First-principles data

| Formula | System | Theory | Remark | Result |
|---|---|---|---|---|
| amorphous SiO2 with a methylated surface, used as a model of SiOCH, having 2.8 Si-CH3 and 1.4 OH per square nanometer | reaction O-H* + SiMe2(tBu)(NMe2) → O-SiMe2(tBu)* + HNMe2 (SiMe2(tBu)(NMe2) = (tert-butyl)(dimethylamino)dimethylsilane), A = 1.45 nm² per cell | optB88-vdW//r2SCAN+rVV10 | r2SCAN+rVV10 missed its lab check on barriers; one patch of a glass that a learned potential made; the slab may have a lower form | activation barrier (from the adsorbed state) 0.54 eV; transition-state energy (relative to the separated reactants) -0.52 eV |
| Si(111) whose top-layer Si atoms each carry one H | etch step (*Si)GeH2(OH) + HF(g) → *SiH + GeH2F(OH)(g) (HF breaking the last Ge-Si back bond), surface area of 1.15 nm² per cell | ωB97M-V//r2SCAN+rVV10 with a CCSD(T) cluster correction | r2SCAN+rVV10 missed its lab check on barriers | activation barrier (from the adsorbed state) 2.29 eV; transition-state energy (relative to the separated reactants) 1.80 eV; reverse barrier (from the adsorbed products) 2.23 eV |